Calculations on Ru₄Ti₈Cu₉La₂O₃₆ (space group Immm) with r²SCAN yield an average volume per atom of 10.4 Å3/atom. Calculations on the (010) surface of AsP3S6 (space group Pc) (against: water) with r2SCAN+rVV10 yield a semilocal ionisation potential IP = E_vac − EV of 5.95 eV and an electron affinity χ from a semilocal functional of 3.68 eV. Calculations on CoNbSi (space group Pnma) with r²SCAN yield an E_form of -0.69 eV per atom. With r²SCAN, we obtain for Ir₆Y₇ (space group R3̄m) (spin polarization neglected) a D_calc of 10.83 g/cc, a cohesive energy per atom of 6.29 eV per atom and a density of states at the Fermi level of 0.273 per eV per atom. With r2SCAN+rVV10, we obtain for Tb₇Ag₇LiRb₁₃Cl₄₂ (space group R3) an E_form of -2.16 eV per atom. Calculations on Fe₄YP₂ (space group P4₂/mnm) with r²SCAN yield a D_calc of 6.40 g/cc, an energy above the convex hull of competing phases of 41 meV per atom, a cohesive energy per atom of 4.87 eV per atom and a density of states at the Fermi level of 0.49 per eV per atom. Calculations on Zr2GaSi2Sb (space group Cmcm) with r²SCAN yield an average volume per atom of 19.0 Å3/atom. With derived from a search for surface states (r2SCAN), we obtain for Al₂Cu₂Te₃Se (space group P222₁) (remark: may differ on a face or cut of like energy) a surface band gap as a percentage of the bulk gap at the semi-local level of 81 %. Calculations on a (1 0 7)-oriented surface of Au₂Ta₉ (space group I4/mmm) with r²SCAN yield a work function φ of 4.11 eV. Calculations on CrRu15AlGe15 (space group R3) with r²SCAN yield an average volume per atom of 14.3 Å3/atom. With r²SCAN, we obtain for Sn₄AuIr₃ (space group P2₁/c) a modulus of elasticity in shear of 52 GPa and a Young's modulus (Y) of 139 GPa. With r²SCAN, we obtain for Ca3Eu2C3P2 (space group Pnma) a D_calc of 4.40 g/cc, an energy above the convex hull of competing phases of 35 meV per atom and a cohesive energy per atom of 4.80 eV per atom. With r²SCAN, we obtain for Co5Ir (space group R3m) a magnetic moment per atom of 0.00 μB/atom. Calculations on HfSc₁₄MnO₂₄ (space group P1̄) with r²SCAN yield an E_form of -3.75 eV per atom. With r2SCAN+U, we obtain for VSc₂O₅ (space group P1) a modulus of elasticity in shear of 77 GPa and a Young's modulus (Y) of 202 GPa. Calculations on TaIr₂HfSr₄O₁₂ (space group P1̄) with r²SCAN yield a magnetic moment per atom of 0.05 μB/atom.